Calculations on W in an interstitial position (Wᵢ) in B-niobium(V) oxide (C2/c) with r2SCAN yield a tungsten Bader net charge at a total defect charge of +2 of 2.24 e and a tungsten Bader net charge at a total defect charge of 0 of 1.81 e. With ωB97M-V//r2SCAN+rVV10, we obtain for the reaction Ga(OH)* + 2 F* → Ga vacancy + GaF2(OH)(g) at a top Ga atom (originally bonded to 5 F) on 5-fold site on the GaF₃(01-12) surface (2.01 nm² supercell) (remark: not checked against measurements) a desorption energy of the etching product of 5.02 eV. With r2SCAN, we obtain for c-SrTiO₃:W (Pm-3m) with W_Ti on 12.5% of Ti sites, 2.1×10²¹ cm⁻³ (periodically repeated neutral dopants, lattice constants fixed at the undoped r2SCAN values, no SOC) (remark: not checked against measurements) an rms electron–defect scattering matrix element of the dopant multiplied by supercell volume Ω, for q = 0.80 Å⁻¹ at 0.09 eV from the conduction band edge of 87 eV Å³. Calculations on MgZnO₂:In (space group Pmc2₁) with In substituting 12.5% of Zn, [In_Zn] = 2.6×10²¹ cm⁻³ (ordered alloy phase, periodic dopants in the neutral charge state, undoped r2SCAN lattice vectors, spin-orbit effects omitted) with LAK on r2SCAN geometries (remark: the same calculation in HSE06 missed its lab check) yield a theoretical band-gap change ΔEg for jellium electron doping of the pure host to the same carrier concentration of -0.029 eV, an absorption-edge upshift ΔE (undoped host + jellium, same electron concentration n) of 1.556 eV, a conductivity effective mass of the undoped host with an equal electron concentration in jellium of 0.595 m_e and an unscreened plasma energy ħω_p of the undoped host at the same electron density in jellium of 2.48 eV. With r2SCAN, we obtain for an O atom (bonded to 2 In and 2 Zn; 3.94 Å from the defect) at interstitial H (charge -1; as a hydroxyl; nearest metals Zn at 2.4 Å, Zn at 2.5 Å, In at 2.9 Å, Zn at 3.0 Å and In at 3.1 Å) in amorphous In-Zn-O with In:Zn = 1:2 (remark: such values missed their lab check; a learned potential made the glass; it may ionize in a larger cell; metals trap two of the electrons, and in HSE06 such forms are almost never as stable as charge +1; includes a lasting rearrangement of the glass) a ¹⁷O NMR quadrupolar coupling parameter C_Q of 2.54 MHz and an electric field gradient asymmetry parameter of 0.88. Calculations on the reaction Zr(C2H5)Cl3* → ZrCl3* + C2H5* on Al-terminated D023-ZrAl3(110) with rev-vdW-DF2 (remark: this method puts whole depositions too far uphill) yield a reaction energy for separately adsorbed reactants and products of 0.44 eV. Calculations on an O atom (bonded to 1 In and 2 Ga; 3.82 Å from the defect) at interstitial H (charge -1; as a hydroxyl; nearest metals Zn at 2.4 Å, Ga at 2.4 Å, Ga at 2.5 Å, Ga at 2.7 Å and In at 2.9 Å) in amorphous In-Ga-Zn oxide (In:Ga:Zn = 3:2:1) with r2SCAN (remark: not checked against measurements; a learned potential made the glass; metals trap two of the electrons, and in HSE06 such forms are almost never as stable as charge +1; includes a lasting rearrangement of the glass; without the cell's charged background, about 0.2 eV higher per unit of positive charge; with the core hole its sign may differ) yield an initial-state O 1s core-level shift (CLS) from the mean O binding energy in the defect-free film of -0.24 eV and an initial-state O 1s core-level shift (CLS) from the same atom's binding energy in the pristine structure of -0.06 eV. With transition-state theory on RPBE//r2SCAN+rVV10, we obtain for the etch step CF3I(g) → CF3 (on 1 O and 1 Ti) + I (on 1 Ti) (CF3I breaking its C-I bond) on clean (101) surface of TiO₂ (anatase, I4_1/amd) (cell area 1.16 nm²) (remark: not checked against measurements) a log base 10 of the number of barrier crossings per second per open site from the gas at 25 °C and 1 Torr of -41.7, a log base 10 of the number of barrier crossings per second per open site from the gas at 250 °C and 1 Torr of -23.1 and a log base 10 of the number of barrier crossings per second per open site from the gas at 600 °C and 1 Torr of -13.0. With harmonic transition-state theory on optB88-vdW//rev-vdW-DF2, we obtain for the reaction Ir(EtCp)(chd)* → Ir(EtCp)* + chd* on Ir(211) precovered with 7.7 NH per nm² (1.82 nm² cell, chd: 1,3-cyclohexadiene) (remark: the same calculation in rev-vdW-DF2 missed its lab check on clean surfaces' barriers; the barrier may be too high, as the path starts above the reactants' lowest state; may be too fast, as any rise to the separated fragments isn't counted) a log10 of the reactive sticking coefficient at 300 °C, neglecting site blocking by the layer of -0.6. Calculations on an F atom (bonded to Mo; one of 6 alike) of intact adsorbed MoF6 on clean (110)-oriented InP surface (0.68 nm⁻² coverage) with PBEsol ΔSCF on r2SCAN+rVV10 geometries (remark: its lab check passed, but had no case like this; less sure, as electrons probably drifted into a level that the hole pulls down) yield an EB(F 1s) (adsorbate-free surface E_vac = 0, calibrated to one experimental line) of 689.40 eV. With PBEsol ΔSCF on r2SCAN geometries, we obtain for Si-site Re (Re_Si) in 4H-silicon carbide (4H polytype, charge -1, on the Si site with 4 C at 1.89 to 1.90 Å, atom: C with 3 Si at 1.83 Å and 1 Re at 2.03 Å, 2.0 Å from the defect) (remark: such values missed their lab check) a C 1s binding energy shift with respect to the corresponding site in the pristine bulk of -0.79 eV and a C 1s XPS chemical shift vs. the mean of all carbon sites in the defect-free crystal of -0.82 eV. Calculations on aqueous-phase Si–Si bond scission in the SiH(OH)₂-SiH₃ cluster model of Si through acid hydrolysis by H₃O⁺ (direct reaction in 1 M etchant without forming an adduct, 3 extra explicit solvent waters) with DLPNO-CCSD(T)/CBS//B3LYP-D4 plus ωB97M-V/SMD solvation (remark: this method missed its lab check; the change with temperature is unreliable; probably too high, as the hydronium must stay beside the bond) yield a per-bond log10 TST rate (rate in s⁻¹) for 1 M etchant at T = 80 °C of -11.5 and a per-bond log10 TST rate (rate in s⁻¹) for 1 M etchant at T = 160 °C of -8.9. With rev-vdW-DF2, we obtain for bilayer AlTe (GaSe type), antiparallel, AbbA CbbC (sites labeled bottom to top, uppercase for anions and lowercase for cations) (remark: not checked against measurements) an interlayer shear mode frequency in the rigid-layer approximation of 14.0 cm^-1 and a rigid-layer LBM frequency of 23.5 cm^-1. With r2SCAN with HSE06 band edges, we obtain for Rh on Pb's site in Pb2ZrTiO6 (R3m) (on the 3a site with 9 O neighbours at a mean 2.77 Å, in the growth that favours it most, with chemical potentials relative to the elements of 0 eV for Rh and -0.93 eV for Pb) (remark: not checked against measurements) a formation energy ΔEf with the Fermi level at the center of the bandgap of 1.59 eV. With HSE06+D3(BJ), we obtain for the H-decorated V_O near the interface between amorphous Al₂O₃ and monolayer WSe₂ (1.7 Å from interface 1 on the amorphous Al₂O₃ side) (remark: one site in one model; a lower structure may be missing; not checked against measurements) an Eb (>0 bound, free H atom reference) with EF at the VBM of ML WSe₂ of 3.37 eV. With RPBE//rev-vdW-DF2, we obtain for the reaction Rh(MeCp)(chd)* → Rh(MeCp)* + chd* on Rh(211) precovered with 11.2 H per nm² (1.78 nm² cell, chd: 1,3-cyclohexadiene) (remark: DFT didn't follow the whole path; an earlier saddle may be higher; the clean surface's value is doubtful; it binds differently on the clean surface) a change in apparent activation energy relative to the clean surface, both measured from the gas phase of 1.90 eV. With rev-vdW-DF2//r2SCAN+rVV10, we obtain for the removal of one surface atom as NbCl(g) on NbN(100), starting from the clean surface, with 1.3 N per nm² each exchanged for 3 Cl (0.78 nm² supercell) (remark: not checked against measurements; an upper bound) a ΔE_removal at the most favorable site found, with any ligands drawn from the surface of 8.38 eV. With r2SCAN, we obtain for a Si atom (bonded to 2 O at 1.62 to 1.63 Å and 2 Pt at 2.29 to 2.33 Å; 2.1 Å into the amorphous SiO2 from the electrode's outer plane) in a stack of metal-insulator-metal structure with Pt(111) electrodes and an amorphous SiO₂ dielectric (remark: one small model of the interface; the stack has a lower, rebuilt form) a Si Bader charge (ground state) of 2.81 e and a number of screening electrons drawn onto the core-hole atom in states within roughly 1 eV of the Fermi energy of 0.03. With HSE06 on r2SCAN geometries, we obtain for a Zn atom (bonded to 4 O; 3.46 Å from the defect) at an O vacancy (charge +2; the missing O was bonded to 1 Ga and 3 Zn; nearest metals Zn at 1.8 Å, Zn at 2.1 Å, Zn at 2.3 Å, Ga at 2.5 Å and Zn at 3.2 Å) in amorphous Ga-Zn-O with Ga:Zn = 1:5 (remark: such values missed their lab check; a learned potential made the glass) a ⁶⁷Zn quadrupole coupling constant (C_Q) of 23.2 MHz. With ωB97M-V/SMD//B3LYP-D4, we obtain for the second intermediate formed when the Si–O bond of the SiO₂ cluster model Si(OSiH₃)F₂–OSiH₃ is cleaved by acid hydrolysis with H₃O⁺ in water (6 further explicit waters, etchant at 1 mol/L, associative path; at this point: adduct) a Si-O WBO (bond to leaving group) of 0.70, a central Si atomic charge (IAO) of 1.94 e and an IAO charge q(O) of the leaving atom of -1.02 e. With r2SCAN, we obtain for an O atom (bonded to 1 In, 1 Ga and 2 Zn; 2.46 Å from the defect) at an O vacancy with one H 2.6 Å away (charge -1; as H on metal; the missing O was bonded to 3 In and 1 Zn; the metals nearest to the vacant site are In at 1.8 Å, Zn at 2.3 Å, In at 2.3 Å, In at 2.6 Å and Zn at 2.8 Å) in amorphous In-Ga-Zn oxide (In:Ga:Zn = 2:1:3) (remark: such values missed their lab check; a learned potential made the glass; it may ionize in a larger cell; metals trap two of the electrons, and in HSE06 such forms are almost never as stable as charge +1) a ¹⁷O NMR quadrupolar coupling parameter C_Q of 3.03 MHz and an electric field gradient asymmetry parameter of 0.55. With PBEsol on rescaled r2SCAN geometries, we obtain for He bound to the Mo vacancy in molybdenum mononitride (Pnma) (He coordinated by 6 N and 4 Mo) (remark: not checked against measurements) an interstitial He–vacancy binding energy without zero-point correction (positive = attractive) of 3.63 eV and a He–vacancy binding energy (relative to interstitial He, positive for attraction, with r2SCAN ZPE correction) of 3.68 eV. Calculations on dissociation of adsorbed Si₂Cl₆ into 2 adsorbed SiCl₃ on the Si-terminated NbSi₂(10-12) surface precovered with 3.9 Si per nm² (supercell area of 1.53 nm²) with optB88-vdW//rev-vdW-DF2 (remark: the same calculation in rev-vdW-DF2 missed its lab check on clean surfaces' barriers; the search may have missed a lower arrangement of the layer; DFT didn't follow the whole path) yield an activation energy from the adsorbed reactant of 0.41 eV and an Ea,app (from the gas-phase reactant) of -0.34 eV. With r2SCAN, we obtain for Reᵢ migration in TiAlN₂ (I4₁/amd) (ordered alloy) a Bader charge on Re at the saddle point of 0.11 e, a local magnetic moment on Re in the transition state of 0 Bohr magnetons, a V_rel (saddle point) of 26.1 Å³, a nearest rhenium-nitrogen distance at the transition state of 1.95 Å, a nearest rhenium-aluminum distance at the transition state of 2.08 Å and a nearest rhenium-titanium distance at the transition state of 2.20 Å. Calculations on a bilayer of GaSe-type GaInS2 (S-Ga-In-S from the bottom) on GaSe in AbbA CbbC stacking (site letters run upward, cations lowercase and anions uppercase, layers constrained to equal in-plane lattice constants) with optB86b-vdW (remark: not checked against measurements) yield a VBM energy with the top-side vacuum level set to zero of -6.150 eV and a conduction band edge with respect to the vacuum level above the slab of -4.870 eV. With r2SCAN+rVV10, we obtain for the band of the O-H stretch of weakly hydrogen-bonded OH bonded to Hf and two La (one mode per cell) at the reacting site after the step O-H* + O-HfCl3* → (O)2HfCl2* + HCl (earlier: HfCl4 binds at O-H and loses Cl as HCl) on La₂O₃(0001) (hexagonal, hydroxylated, 10.0 OH/nm²) (1.2 nm² surface cell) (remark: such values missed their lab check in r2SCAN+rVV10; one of several forms of this termination; the product may have lower forms; rough for a hydrogen-bonded group) a band position with Morse anharmonic correction of 3507 cm^-1. Calculations on the reaction CH3* → CH2* + H* on Si-terminated MnP-type RhSi(011) (axes b < a < c) precovered with 8.8 CH3 per nm² (supercell area of 1.58 nm²) with rev-vdW-DF2 (remark: the layer has a lower arrangement that the search missed; counts from the reactant's rearranged layer; the search may have missed a lower arrangement of the layer) yield a d(C–H) at the transition state for the bond being cleaved of 1.92 Å, a ν‡ (magnitude of the imaginary frequency, fixed slab) of 367 cm^-1, a transition-state net Bader charge of the adsorbate of -0.28 e and a ZPE(TS) − ZPE(reactant state) of -0.12 eV. With RPBE ΔSCF on r2SCAN+rVV10 geometries, we obtain for a C atom (bonded to 3 H and Zn, and to Mo of the surface) of intact adsorbed ZnMe2 on pristine Mo(110) (0.89 nm⁻² coverage) (remark: its lab check passed, but had no case like this; at best metastable, as a reacted form is lower) a BE(C 1s) relative to the Fermi edge with single-line experimental calibration of 283.34 eV. With r2SCAN+rVV10, we obtain for the band of the O-H stretch of weakly hydrogen-bonded OH bonded to Si (the higher in wavenumber of 2 such; 2 modes per cell) at the reacting site before the step O-SiMe3* + SiCl4 → O-SiCl3* + SiMe3Cl (earlier: SiMe3(NMe2) binds at O-H and loses NMe2 as HNMe2) on α-cristobalite SiO₂(101) surface with 4.9 single silanol groups per nm² (1.6 nm² surface cell) (remark: such values missed their lab check in r2SCAN+rVV10; rough for a hydrogen-bonded group) a band position with Morse anharmonic correction of 3556 cm^-1. With a mean-field microkinetic model on RPBE//rev-vdW-DF2 (worse than guessing on published processes), we obtain for three-step thermal ALD of Ni on the Ni(111) surface with sequential Ni(CO)₄, CH₃CH₂I and H₂ exposures (doses: 10 Pa for 2 s then 100 Pa for 10 s then 100 Pa for 10 s, with 5 s purges) (remark: this model missed its lab check; the model has no sink for the precursor's carbon, so any that stays limits growth; unlimited, CVD-like growth from an endless supply of gas, with solid C favoured) a net Ni growth per cycle at 100 °C of 740 atoms/nm² and a net Ni growth per cycle at 200 °C of 80000 atoms/nm². Calculations on an isolated Mn adatom on Hf(0001) with PBEsol (remark: the same calculation in r2SCAN+rVV10 missed its lab check on metal adatoms; one such structure, met by chance) yield a ΔE_ads relative to the free atom, after incorporation into or rearrangement of the surface of -3.977 eV. Calculations on a Ga atom (bonded to 5 O; 2.69 Å from the defect) at an O vacancy holding two H (charge +2; as one H on metal and a hydroxyl; the missing O was bonded to 2 Ga; nearest metals Ga at 1.8 Å, Ga at 2.0 Å, Ga at 2.7 Å, In at 3.3 Å and In at 3.5 Å) in amorphous In-Ga-O with In:Ga = 1:2 with HSE06 on r2SCAN geometries (remark: such values missed their lab check; a learned potential made the glass) yield a gallium-71 quadrupolar coupling C_Q of 15.1 MHz.